- Mg3TeO6 (space group R3): r²SCAN E_hull 10 meV per atom, E_coh per atom 4.77 eV atom⁻¹, D_calc 4.65 g/cm3, DFT+SOC formation energy -2.319 eV atom⁻¹; vs experiment: Mg3TeO6 (rhombohedral Mg3TeO6 type, R-3): density 4.47 g/cm³ (X-ray density)
- Mg2Rh3In5 (space group C2/c): r²SCAN rhodium 4d density of states at the Fermi energy per eV per rhodium atom 0.33, indium 5s density of states at the Fermi energy per eV per indium atom 0.048, indium 5p density of states at the Fermi energy per eV per indium atom 0.25
- Ga₃MgSr (space group Cmcm, no. 63): r²SCAN enthalpy of formation -0.40 eV atom⁻¹
- AuGe₄Rh₃ (space group Pm, no. 6): r²SCAN interband ε2 at 0.5 eV 12, interband ε2 at 0.75 eV 15, interband ε2 at 1 eV 23, interband ε2 at 1.25 eV 23, interband ε2 at 1.5 eV 24, interband ε2 at 2 eV 23
- BaI₆Sn₂ (space group R-3m, no. 166): r2SCAN+SOC VB spin splitting 0.00 meV, valence-band spin-splitting strength αv 0.00 eV Å, conduction band spin-splitting energy 0.00 meV, conduction-band spin-splitting coefficient α 0.00 eV Å
- TlCdIBr2 (space group P21/m): r2SCAN+rVV10 hole eff. mass (c direction) 0.49 mₑ, hole effective mass along the b axis 2.0 mₑ, hole effective mass perpendicular to the bc plane 14 mₑ
- AuPd₂Sb (space group P4/mmm, no. 123): r²SCAN CIELAB lightness 81, redness (a*) 2, b* 2, chroma C* 2
- GeMn₆Si (space group Amm2, no. 38): r²SCAN bulk modulus K 97 GPa
- Au₂BaP₄ (space group Fddd, no. 70): r2SCAN+SOC r2SCAN+SOC band gap 0.51 eV
- Sr3YS4 (space group Cmmm): r2SCAN+rVV10 4d orbital population per Y atom (occupied states) 2.0, 3p orbital population per S atom (occupied states) 5.2, centroid of the occupied S 3p PDOS (EF = 0) -4.58 eV
- Ba₂MoO₆Zr (space group I4/mmm, no. 139): r2SCAN+U shifted to the HSE06 gap ordinary index no at 589 nm (E ⊥ c) 2.39, refractive index along the c axis at 589 nm 2.35
- CsRb3Ag2Sb2 (space group Pm): r2SCAN+rVV10 shifted to the HSE06 gap static index of refraction (electronic only) 2.59, high-frequency relative permittivity 6.68, 589 nm refractive index 3.29, optical birefringence (λ → ∞) 0.398, refractive-index anisotropy at 589 nm 0.748, photon energy at which the direct absorption coefficient reaches 1 μm⁻¹ 2.08 eV